DFT results

With r2SCAN-D4//ωB97X-D3(BJ), we obtain for the gas-phase dissociative ionization e⁻ + NCl2Br → NCl2⁺ + Br + 2 e⁻ (remark: not checked against measurements) a 0 K thermochemical limit for the reaction of 10.96 eV. With PBE0-D3(BJ)//ωB97X-D3(BJ), we obtain for the gas-phase dissociative ionization e⁻ + Ru(allyl)I(CO)3 → Ru(allyl)(CO)3⁺ + I + 2 e⁻ (remark: not checked against measurements) a 0 K thermochemical limit for the reaction of 9.24 eV. Calculations on the gas-phase ion-pair formation e⁻ + CH3CF=CH2 → CH2=CF⁻ + CH3⁺ + e⁻ (parent molecule: 2-fluoropropene) with CCSD(T)//ωB97X-D3(BJ) (remark: not checked against measurements) yield a 0 K thermochemical limit for the reaction of 12.81 eV. Calculations on dissociative ionization of gaseous SeOF into SeF + O⁺ + 2 e⁻ by electron impact with CCSD(T)//ωB97X-D3(BJ) (remark: not checked against measurements) yield a 0 K thermochemical limit for the reaction of 17.84 eV. With r2SCAN-D4//ωB97X-D3(BJ), we obtain for the gas-phase dissociative electron attachment e⁻ + MoCl4(PMe3) → MoCl4⁻ + PMe3 (remark: not checked against measurements) a 0 K thermochemical limit for the reaction of -1.12 eV. Calculations on the gas-phase dissociative ionization e⁻ + HC3N → CHCC + N⁺ + 2 e⁻ (parent molecule: cyanoacetylene) with r2SCAN-D4//ωB97X-D3(BJ) yield a 0 K thermochemical limit for the reaction of 22.96 eV. Calculations on the gas-phase dissociative ionization e⁻ + Ni(EtCp) → Ni + EtCp⁺ + 2 e⁻ with CCSD(T)//ωB97X-D3(BJ) (remark: not checked against measurements; a ground state's spin is unsure) yield a 0 K thermochemical limit for the reaction of 11.21 eV. With PBE0-D3(BJ)//ωB97X-D3(BJ), we obtain for the gas-phase dissociative electron attachment e⁻ + Si(OMe)3(OtBu) → Si(OMe)2(OtBu) + OCH3⁻ (remark: not checked against measurements) a 0 K thermochemical limit for the reaction of 3.65 eV. Calculations on the gas-phase ion-pair formation e⁻ + SiCl(OH) → SiCl⁺ + OH⁻ + e⁻ with PBE0-D3(BJ)//ωB97X-D3(BJ) (remark: not checked against measurements) yield a 0 K thermochemical limit for the reaction of 10.99 eV. Calculations on the gas-phase dissociative ionization e⁻ + IrCp(CO)(SMe2) → IrCp(SMe2)⁺ + CO + 2 e⁻ with ωB97M-V//ωB97X-D3(BJ) (remark: not checked against measurements; far from the other functionals) yield a 0 K thermochemical limit for the reaction of 8.62 eV. With PBE0-D3(BJ)//ωB97X-D3(BJ), we obtain for the gas-phase dissociative electron attachment e⁻ + Zr(NMe2)2(OH)2 → Zr(NMe2)(OH)2 + NMe2⁻ (remark: not checked against measurements) a 0 K thermochemical limit for the reaction of 3.13 eV. Calculations on dissociative ionization of gaseous SnClBr3 into SnClBr2 + Br⁺ + 2 e⁻ by electron impact with ωB97M-V//ωB97X-D3(BJ) (remark: not checked against measurements) yield a 0 K thermochemical limit for the reaction of 14.61 eV.